| crystal | space group | theory | remark | net magnetic moment μ [μB/atom] |
|---|---|---|---|---|
| SrIr<sub>2</sub>Pt<sub>2</sub>Si<sub>4</sub> | P4<sub>2</sub>mc, tetragonal | r2SCAN meta-GGA | - | 0.00 |
| K2V3O8 | P1 | r2SCAN meta-GGA | the magnetic order is undecided | 0.08 |
| ZrSiTe | P4/nmm, tetragonal | r2SCAN meta-GGA | - | 0.00 |
| ordered Cs<sub>0.5</sub>Rb<sub>0.5</sub>S | Imm2, orthorhombic | r2SCAN meta-GGA | - | 0.00 |